- Mg1 N4 Si2 Zn1 [Pc]: B3LYP theoretical band gap 5.5 eV
- Al1 In4 P3 Sb2 [Cm]: HSE06 theoretical band gap 0.6 eV